Simulation summary

EAM (force field) run on Au (Fm-3m), +1.5% biaxial strain in the (111) plane finished: E_strained − E_unstrained = 4.398 meV per atom, average in-plane stress (tensile positive) = 2.678 GPa
hybrid DFT (HSE06) run on orthorhombic GaRuMg (Amm2, #38) finished: calculated band-gap energy = 0.00 eV